Calculated properties

## Pd2PtAl6 in P3m1
r2SCAN results
volume: 17.0 Å³/atom

## GdAg12Cd5InSn5Te12Se12 in C2
r2SCAN+rVV10 results
volume: 29.9 Å³/atom

## Co1 Ga1 Sc2 in #225, without spin polarization
r2SCAN results
volume: 16.8 Å³/atom

## Ba11 O28 Ti8 in #47
r2SCAN+U+rVV10 results
volume: 14.4 Å³/atom

## As2 Mg1 Te1 Y2 in #129
r2SCAN+rVV10 results
volume: 25.0 Å³/atom

## Hg1 Se4 Te1 Zn4 in #44
r2SCAN+rVV10 results
volume: 24.6 Å³/atom

## Ge6 N8 Te4 Zr25 in #12
r2SCAN results
volume: 18.5 Å³/atom

## LiYTe2 in R-3m
r2SCAN results
volume: 29.0 Å³/atom